First-principles data

At the r²SCAN+rVV10 level, Si(NH₃)₂F₄·2NH₃ (space group Cmce, No. 64) shows a splitting of the top two valence bands of 0.00 eV.

At the r2SCAN meta-GGA level, Cu₃Au₃Zn₂ (space group Immm, No. 71) shows a number of electrons in occupied 3d states per Cu atom of 9.8, a barycentre of the filled part of the Cu 3d band referenced to the Fermi energy of -2.73 eV, a number of electrons in occupied 5d states per Au atom of 9.7, a barycentre of the filled part of the Au 5d band referenced to the Fermi energy of -5.17 eV, a number of electrons in occupied 3d states per Zn atom of 10 and a barycentre of the filled part of the Zn 3d band referenced to the Fermi energy of -7.93 eV.

At the r2SCAN meta-GGA level, Ga(SH)S (space group Pna2₁, No. 33) shows a computed minimum direct band gap of 3.08 eV.

According to r2SCAN meta-GGA, Ti₃Ni₂In₃ (space group P-62m, No. 189) has a Curie–Weiss temperature of 107 K.

According to r2SCAN meta-GGA, FeCo7 (space group Fm-3m) has a Fe local moment of 2.93 μ_B.

At the r2SCAN meta-GGA level, V₂W (space group Fd-3m, No. 227) shows a Fermi-level density of states g(EF) in the presence of SOC of 0.51 per eV per atom and an E_coh with spin-orbit coupling of 5.66 eV/atom.

According to r2SCAN meta-GGA, NaS₂ (space group I-42d, No. 122) has a dE_g/dP of -26.6 meV/GPa, a computed derivative of the band gap with respect to ln V of 0.60 eV, a computed slope of the minimum direct gap vs. ln(V/V0) of 0.23 eV and a modulus of hydrostatic compression of 22.7 GPa.

At the r2SCAN meta-GGA level, CaPdPt₂B (space group P4/mmm, No. 123) shows an average imaginary part of the interband relative permittivity (800–2500 nm) of 24.

According to r2SCAN meta-GGA, CaNi4Sn (space group F-43m) has a ħω_p of 3.44 eV, a square root of the mean-square Fermi velocity of 2.81 ×10⁵ m/s and a product of resistivity and mean free path of 12.0 ×10⁻¹⁶ Ω m².

According to r²SCAN+U, Sr₃Cr(BO₃)₃ (space group R-3, No. 148) has an onset of opposite-spin states below the top of the valence band of 0.64 eV and an opposite-spin conduction band edge above the CBM of 0.90 eV.

According to r²SCAN shifted to the HSE06 gap, Tl₂PdCr₂S₆ (space group C2/m, No. 12) has a computed absorption onset relative to the band gap of 0.19 eV, an E_onset (direct absorption, α = 10/μm) of 1.38 eV, a direct absorption coefficient at 589 nm of 29 per μm and an ideal solar conversion efficiency of a 0.5 micron thick PV cell without phonon-assisted absorption of 24.8 %.

According to r²SCAN+rVV10, La₄CuAu₂Sb₈ (space group I-42m, No. 121) has an average imaginary part of the interband relative permittivity (800–2500 nm) of 17.